DFT results

Within GGA-PBEsol, NiCo$_3$Ta$_2$Si$_4$ (space group P$\bar{4}$m2) (on the lattice of Hf2Co3NiSi4) is found to have a N(E) within ~0.2 eV of E$_F$ of 0.599 states/eV per atom, a spin polarization near E$_F$ of -10.05 %, a max. atomic spin moment m$_s$ of 0.499 μ_B, a magnetocrystalline anisotropy per atom (positive favours an easy axis over an easy plane) of 0.026 meV/atom, a K$_{MCA}$ (> 0 for an easy axis) of 0.320 MJ/m³ and an orbital magnetic moment of the most magnetic element of 0.017 μ_B. Ta$_2$PbBaO$_6$ (space group P4/mmm) was studied in MS2, where its N(E) within ~0.2 eV of E$_F$ equals 0.341 states/eV per atom. Within GGA-PBEsol, Cr$_4$ScC$_4$ (space group I4/m) (at 6 GPa) is found to have a N(E) within ~0.2 eV of E$_F$ of 0.744 states/eV per atom. Within GGA-PBEsol, TaS2 (space group Fmm2) (on the lattice of CrS2) is found to have a N(E) within ~0.2 eV of E$_F$ of 0.857 states/eV per atom and an average band velocity magnitude at E$_F$ of 2.531 10⁵ m/s. Within WC, Fe$_2$YLaCSi$_2$ (space group Cm) (+1.2% uniaxial strain along [010]) is found to have a N(E) within ~0.2 eV of E$_F$ of 0.465 states/eV per atom. Ti$_2$LaBaN$_5$ (space group P4/mmm) was studied in WC, where its N(E) within ~0.2 eV of E$_F$ equals 0.609 states/eV per atom. In$_4$AgNi$_3$ (space group Im$\bar{3}$m) (+0.75% shear strain between [001] and [110]) was studied in LDA, where its N(E) within ~0.2 eV of E$_F$ equals 0.393 states/eV per atom. Within HSE06, Ni$_2$PdHf$_3$ (space group P4/mmm) is found to have a N(E) within ~0.2 eV of E$_F$ of 0.654 states/eV per atom, a Voigt–Reuss–Hill shear modulus of 50.42 GPa, a polycrystalline Young's modulus (Hill) of 136.6 GPa, a C11 of 242.8 GPa, a C12 of 96.06 GPa and a C13 of 121.3 GPa.